{"compound": "pristine Cu(111) against a methylated amorphous SiO₂ model of SiOCH bearing 2.8 Si-CH₃ and 1.4 OH groups per nm²", "system": "initial uptake of bis(ethylcyclopentadienyl)ruthenium after the inhibitor 1-hexyne (100 Pa; a full layer wherever it stays), precursor partial pressure 10 Pa", "method": "transition-state theory on r2SCAN+rVV10 (no better than guessing on published processes)", "remark": "this method missed its lab check on sticking probabilities; first steps on ideal surfaces, not a film's selectivity; one patch of a glass that a learned potential made; the slab may have a lower form; this approach missed its lab check on selectivity; uptake on Cu(111) is rough; uptake on SiOCH may be too high", "log10 of the uptake selectivity for Cu(111) over SiOCH (ratio of rates) at 250 °C": -22.6, "log10 of the uptake selectivity for Cu(111) over SiOCH (ratio of rates) at 350 °C": -19.7}